| Compound | Method | Remark | Reaction entropy at 298 K and 1 bar [J/(mol K)] | Zero-point contribution to the reaction enthalpy [kJ/mol] |
|---|---|---|---|---|
| RuO$_{4}$ + H$_{2}$O → RuO$_{3}$(OH)$_{2}$ (addition, gas phase) | ωB97X-D3(BJ) | a species has a lower, rearranged form | -132.7 | 11.2 |
| gas-phase silylation Ru(CH3)Cp(CO)2 + SiH4 → Ru(SiH3)(CH3)(CO)2 + CpH | ωB97X-D3(BJ) | - | 62.2 | -0.3 |
| the gas-phase silylation MoO2Br2 + SiH4 → MoO2(SiH3)Br + HBr | ωB97X-D3(BJ) | a species has a lower, rearranged form | 20.1 | -4.3 |
| metathesis reaction MoOCl$_{3}$ + AlH(CH$_{3}$)$_{2}$ → MoH(O)Cl$_{2}$ + Al(CH$_{3}$)$_{2}$Cl in the gas phase | ωB97X-D3(BJ) | - | -1.2 | 3.6 |